- palladium silicide [P-62m], Cu_i migration: DFT-r2SCAN Q_Bader(Cu), lowest-energy state 0.04 e, μ(Cu) in the lowest-energy state 0 μB, relaxation volume in the lowest-energy state 13.4 Å3, shortest Cu–Si interatomic distance in the most stable configuration 2.39 angstrom, shortest Cu–Pd interatomic distance in the most stable configuration 2.48 angstrom
- Ag-doped Σ5 (310)[001] symmetric tilt grain boundary in bcc W, occupying W lattice sites, 6.3 solutes per nm²: r2SCAN + Landauer transport (remark: this method missed its lab check on pure metals' clean boundaries; the solute changed the boundary's structure; may not be converged) ΔγGB (specific resistance change from the clean GB) 0.92 fΩ m², RA 2.06 fΩ m², mean electron reflectivity 64.2 %, areal Landauer conductance 0.3120 ×10¹⁵ S/m²